Computed values

We ran r2SCAN on MoSi2-type Au₂Al ((001) biaxial strain, ε = -1%) (remark: without LO-TO splitting) and found that its maximum zone-center phonon frequency (no LO-TO splitting) is 202 cm^-1.